First-principles data

Task: estimate the BLYP result for ordered Sn<sub>0.9</sub>Si<sub>0.1</sub> [R3m].
Answer: density of states within about 0.2 eV of the Fermi level 0.074 states/eV per atom

Task: estimate the DFT-LDA result for Mg<sub>3</sub>Cu<sub>2</sub>In [P4/mmm].
Answer: density of states within about 0.2 eV of the Fermi level 0.299 states/eV per atom

Task: estimate the r2SCAN meta-GGA result for HfTa2W3 [P-3m1].
Answer: density of states within about 0.2 eV of the Fermi level 0.957 states/eV per atom, Drude plasma energy (mean over directions) 6.016 eV, Drude plasma energy (in the basal plane) 6.219 eV, Drude plasma energy (along c) 5.589 eV, resistivity times mean free path, ρλ (mean over directions) 7.431 10⁻¹⁶ Ω m² and resistivity times mean free path, ρλ (in the basal plane) 7.027 10⁻¹⁶ Ω m²

Q: What does TASK give for VMoS4 [Amm2] (on the lattice of WMoS4)?
A: The density of states within about 0.2 eV of the Fermi level is 0.417 states/eV per atom.

Task: estimate the r2SCAN meta-GGA result for CsCoS<sub>2</sub> [Immm] (ε_[001] = -1.2%, uniaxial).
Answer: density of states within about 0.2 eV of the Fermi level 0.412 states/eV per atom, spin polarisation near the Fermi level 56.20 %, largest spin moment on one atom 2.522 μB, energy relative to the unstrained cell 0.260 meV/atom and uniaxial stress, positive in tension -0.235 GPa

Q: What does DFT (PBEsol) give for TiAg<sub>2</sub>Al [Fm-3m]?
A: The density of states within about 0.2 eV of the Fermi level is 0.555 states/eV per atom, the mean Fermi velocity is 4.101 10⁵ m/s, the shear modulus (Hill average) is 32.34 GPa, the Young's modulus (Hill average) is 89.60 GPa, the elastic constant C11 is 137.9 GPa and the elastic constant C12 is 126.2 GPa.

Q: What does BLYP give for CuIn<sub>4</sub>Sb<sub>4</sub>S [R3m] (at the lattice parameters of CdIn<sub>4</sub>Sb<sub>4</sub>S)?
A: The density of states within about 0.2 eV of the Fermi level is 0.557 states/eV per atom.

Task: estimate the DFT-LDA result for TiTaNbRh [F-43m] (on the lattice of TiTaMoRh).
Answer: density of states within about 0.2 eV of the Fermi level 0.784 states/eV per atom

Task: estimate the SOGGA result for HfPtNiIn [F-43m].
Answer: density of states within about 0.2 eV of the Fermi level 0.622 states/eV per atom and mean Fermi velocity 4.483 10⁵ m/s

Q: What does TM give for MgSi2 [R-3m]?
A: The density of states within about 0.2 eV of the Fermi level is 0.257 states/eV per atom and the mean Fermi velocity is 7.940 10⁵ m/s.

Q: What does r2SCAN meta-GGA give for WPtRh [I4mm]?
A: The density of states within about 0.2 eV of the Fermi level is 0.699 states/eV per atom, the mean Fermi velocity is 5.358 10⁵ m/s, the Drude plasma energy (mean over directions) is 6.628 eV, the Drude plasma energy (in the basal plane) is 7.696 eV, the resistivity times mean free path, ρλ (mean over directions) is 7.022 10⁻¹⁶ Ω m² and the resistivity times mean free path, ρλ (in the basal plane) is 5.380 10⁻¹⁶ Ω m².

Q: What does DFT-LDA give for CaRh<sub>2</sub>Ge<sub>2</sub> [I4/mmm]?
A: The density of states within about 0.2 eV of the Fermi level is 0.314 states/eV per atom.

Task: estimate the TM result for Zr<sub>4</sub>C<sub>3</sub>N [Cmmm].
Answer: density of states within about 0.2 eV of the Fermi level 0.193 states/eV per atom

Q: What does DFT-LDA give for TaNb<sub>2</sub>Si<sub>2</sub> [P4/mbm]?
A: The density of states within about 0.2 eV of the Fermi level is 0.622 states/eV per atom.

Task: estimate the PBEsol+D3(BJ) result for BaAlZn<sub>2</sub>Ga<sub>2</sub> [P-3m1] (remark: doubtful).
Answer: density of states within about 0.2 eV of the Fermi level 0.446 states/eV per atom

Task: estimate the r2SCAN+SOC result for V<sub>5</sub>Pd [Cmmm].
Answer: density of states within about 0.2 eV of the Fermi level 0.858 states/eV per atom